Computed values

crystal  case  functional  remark  electron effective mass from the plasma frequency [m_0]  unscreened plasma energy ħω_p [eV]
CdTe (F-43m) with Br on 3.12% of the Te sites (4.5×10²⁰ cm⁻³)  periodic array of neutral dopants, at the undoped r2SCAN+rVV10 lattice, no spin-orbit coupling  DFT-r2SCAN  the same calculation in HSE06 missed its lab check; the sampled k-points may miss some valleys  0.374  1.29
Zn2SnO4 (P4122) containing 7.7×10²⁰ cm⁻³ substitutional Sb on Zn sites (3.12% site fraction)  r2SCAN cell dimensions of the dopant-free crystal, periodic neutral dopants on 4-coordinate sites with O ligands, local point group 2, spin-orbit effects excluded  LAK on r2SCAN geometries  the same calculation in HSE06 missed its lab check  0.441  1.55
substitutionally Sb-doped MgZnO2 (Pmc21, 6.25% of Mg sites, 1.3×10²¹ cm⁻³)  ordered alloy, periodic neutral dopants, undoped r2SCAN lattice, site symmetry m, no SOC  DFT-r2SCAN  the same calculation in HSE06 missed its lab check; another form is close in energy, and other methods may prefer it; the mass is rough, as the band is strongly mixed  0.689  1.63
γ-InSe (R3m) with Cl on 3.12% of the Se sites (5.3×10²⁰ cm⁻³)  bulk layered crystal, periodic array of neutral dopants, site beside 3 In (in its layer's upper half, along z), at the undoped r2SCAN+rVV10 lattice, no spin-orbit coupling  TASK on r2SCAN+rVV10 geometries  the same calculation in HSE06 missed its lab check; the sampled k-points may miss some valleys  0.432  1.30
2H-MoS2 (P63/mmc) with a substitutional Re_Mo density of 7.7×10²⁰ cm⁻³ (4.17% of the Mo sublattice)  layered bulk crystal, periodic neutral dopants, pristine r2SCAN+rVV10 cell, no SOC  r2SCAN on r2SCAN+rVV10 geometries  the same calculation in HSE06 missed its lab check; the sampled k-points may miss some valleys  0.701  1.23
substitutionally Ce-doped MgZnO2 (Pmc21, 6.25% of Zn sites, 1.3×10²¹ cm⁻³)  periodically doped ordered alloy, neutral impurities, r2SCAN cell parameters from before doping, excluding SOC  TASK on r2SCAN geometries  the same calculation in HSE06 missed its lab check; the mass is rough, as the band is strongly mixed  0.622  1.71